First-principles data

r2SCAN meta-GGA gives a pair made of a Si dopant on an Al site and an Al vacancy defect in rhombohedral LaAlO$_3$ (charge -2, C1 symmetry) a mean separation of the defect's silicon atom from 2 neighbouring oxygen atoms of 1.749 Å and a net μ$_{spin}$ of 0 Bohr magnetons.

RPBE at r²SCAN's lattice predicts that Si on Hf's site next to a vacancy of Hf in HfSiO4 (I41/amd) (charge -4, C2 symmetry) has a mean separation of the defect's silicon atom from 2 neighbouring oxygen atoms of 1.604 Å.

HSE06 at r²SCAN's lattice predicts that a pair made of a Li dopant on a Ga site and a Si dopant on a Ga site in monoclinic Ga$_2$O$_3$ (charge +1, at a 4-fold site of Ga, C1 symmetry) has a mean separation of the defect's silicon atom from 2 neighbouring oxygen atoms of 1.632 Å.